- Si2CGe [R3m, #160], (11-20) surface, slab thickness = 10.0 Å: PBE work function 4.4 eV
- D03 Mn3Si, (110) surface, slab thickness = 8.0 Å: revPBE (remark: doubtful) work function 4.3 eV
- MoPI [P6_3mc, #186], ultrathin sheet, 1 ML: LDA (remark: doubtful) work function 3.7 eV
- NiAs-type NiBi, (10-10) surface, slab thickness = 3.6 Å: PBEsol work function 4.6 eV